Simulation summary

## CdZnSeTe (Pmn21), Ga substituting for Zn, 1 in 8
r2SCAN meta-GGA results
substitution energy: 1.30 eV

## Ga3PAsSb (Pmn21), Pb substituting for Ga (next to 1 As, 2 P and 1 Sb), 1 in 12
PBEsol+D3(BJ) results
remark: doubtful: it includes the strain energy of another functional's geometry
substitution energy: 1.67 eV